{"compound": "monoclinic zirconium(IV) oxide", "space_group": "No. 14", "system": "tantalum–scandium defect pair (Ta_{Zr}–Sc_{Zr}), charge +1, spin 1/2, about C1 symmetry, nucleus: Sc with 7 O at 2.06 to 2.27 Å, part of the defect, 2.14 Å from the atom with the most spin", "method": "PBEsol on HSE06 geometries", "remark": "transition-metal guests' couplings missed their lab check", "isotropic ⁴⁵Sc hyperfine coupling constant A_iso [MHz]": -9.15, "⁴⁵Sc dipolar hyperfine coupling constant T (A∥ = a_iso + 2T) [MHz]": 0.26}
{"compound": "initially bare Si(100), with buckled dimers (p(2×2)), after adsorbing 1.7 I per nm²", "system": "removal of one surface atom as SiI(g), 1.18 nm² cell", "method": "r2SCAN+rVV10", "remark": "not checked against measurements; an upper bound", "lowest removal energy found among the sites, with any ligands supplied by the surface [eV]": 5.85}